- IrAu2Zn5 [I4/mmm], (100) surface, 6.0 Å film: LDA DOS within ~0.2 eV of E_F 0.277 states/eV per atom